r²SCAN run on ZnSn2F6 [P21/c] finished: average volume per atom = 18.2 Å^3/atom
r²SCAN run on Ba2Rh3 [Cmce, no. 64] finished: average volume per atom = 24.4 Å^3/atom
r²SCAN run on Ir2Te3 [Pbcn] finished: average volume per atom = 22.5 Å^3/atom
r²SCAN run on La2CeNiPt2Sn3 [Amm2, no. 38] finished: average volume per atom = 23.1 Å^3/atom